compound  space group  system  functional  remark  result
Ni1 Sc3 Zn2  Cmmm  -  PET-OMat-S (machine-learned potential)  -  incompressibility 80 GPa
kesterite Cu2ZnGeTe4  -  chlorine on the tellurium site, 1 out of 16  HSE06  -  calculated maximum bandgap in the neighbourhood of the Fermi energy 0.366 eV; calculated occupied-unoccupied gap 0.000 eV
B2 ErZn  Pm-3m  -  SOGGA  -  net magnetization 1.2 Bohr magnetons per atom
ordered Mg0.4Cd0.6S0.8Te0.2  I-4m2  copper on the magnesium site, doped with 25% copper  LDA  doubtful: the moment doesn't fit the electron count, so bands are partly filled on this k-mesh  M_tot per cell 0.720 μ_B; highest spin magnetic moment among all atomic sites 0.221 μ_B